Ti3CN2 in C2/m by r2SCAN → electronic DOS in a window of about ±0.4 eV centered on the Fermi energy 0.337 states/eV per atom
tetragonal Fe1 Li2 Na4 O4 in P4_2/nmc by PBE+U → formation enthalpy -1.63 eV/atom
Mo1 Se1 Te1, isolated sheet by r2SCAN+rVV10 → IP 5.24 eV
hexagonal Hf1 N2 Ti1 in P-6m2, -3% biaxial strain in the (10-10) plane by r2SCAN → net magnetic moment μ 0.15 μ_B/atom